Calculated properties

| Crystal | Symmetry | Case | Functional | Remark | Smallest first-neighbour distance of vanadium [angstrom] | Longest V–X distance (X = first-shell neighbor) [angstrom] |
|---|---|---|---|---|---|---|
| Ta2TiVC4 | C2/m | - | GGA-PBEsol | - | 2.129 | 2.131 |
| WVO4 | P2/m | - | GGA-PBE | - | 1.981 | 2.000 |
| thortveitite-type Mn$_2$V$_2$O$_7$ | - | - | GGA-PBE | - | 1.742 | 1.805 |
| VSn3S6Se2 | P2/m | - | PBE+D3(BJ) | - | 2.424 | 2.497 |
| Y$_2$GaVO$_7$ | Cm, #8 | - | GGA-PBEsol | - | 1.675 | 1.742 |
| TaVNb$_2$O$_{10}$ | Cm, #8 | at 5 GPa | r²SCAN | doubtful: the cells may differ in a second way, such as a distortion that only some of them made, so their differences needn't come from the stated change | 1.700 | 2.032 |
| Hf$_2$TiVO$_8$ | Cm, #8 | - | r²SCAN | - | 1.752 | 2.166 |